According to evGW0@r2SCAN, ordered Na0.5Li1.5BF5 (#12) (+1% biaxial strain in the (001) plane, other dimensions held) has a calculated band gap of 12.57 eV.